First-principles data

tetragonal Mg$_{3}$Pd$_{2}$Bi (space group P4/mmm) was studied in linear response in PBEsol, where its λ$_{e}$-ph equals 0.47.